| Crystal | Space group | Theory | Energy of mixing from BSi2P and BGe2P in the I-42d structure [meV/atom] |
|---|---|---|---|
| B2SiGe3P2 | C2, monoclinic | WC | 0.944 |